Calculated properties

We ran PBEsol+DMFT on Sr2RuGa [R3m] and found that its maximum long-time d-shell magnetic moment in the paramagnetic phase is 0.096 Bohr magnetons and its maximum equal-time d-shell moment is 1.379 Bohr magnetons.

When ordered K2.5Li0.5Sb0.5As0.5 [R3m] is calculated with DFT-r2SCAN, the isotropic shear modulus μ (Hill approximation) is 5.29 GPa, the VRH Young's modulus is 14.21 GPa, the mixing enthalpy with respect to R-3m K5LiSb2 and R-3m K5LiAs2 is 3.708 meV per atom and the polycrystalline Poisson's ratio ν (Hill average) is 0.344.

We ran DFT-HSE06 on Cl_F in Rb2ZrF6 (rubidium hexafluorozirconate) [P-3m1] (1 out of 18) and found that its theoretical width of the largest electronic gap close to E_F is 7.333 eV and its theoretical HOMO-LUMO gap is 7.333 eV.

When V_Fe× (next to 8 Al and 4 Fe) in Al4Fe3 [C2/m] (supercell of 42 atoms, under aluminum-rich conditions) is calculated with MACE-MPA-0 (machine-learned potential), the formation enthalpy is 1.17 eV.

We ran DFT-PBEsol on a Ba2F6Mg(10-10) slab [P-3m1] (slab thickness = 14.9 Å) and found that its surface energy per unit area is 0.62 J m-2.

When GeMg2O8Sn2 [C2] is calculated with HSE12s (remark: doubtful: it includes the strain energy of another functional's geometry), the mixing enthalpy with respect to C2/m Mg2Ge3O8 and C2/m Mg2Sn3O8 is 19.71 meV per atom.

When an AuC2Na(110) slab [P4/mmm] (slab thickness = 13.1 Å) is calculated with PBEsol+D3, the IP is 5.58 eV.

We ran optB88-vdW on V_N× (site 2 of 2) in Mo3N4Zr3 [R32] (40-atom cell, chemical potentials of the pure elements) (remark: doubtful: it includes the strain energy of another functional's geometry) and found that its formation enthalpy is 2.85 eV.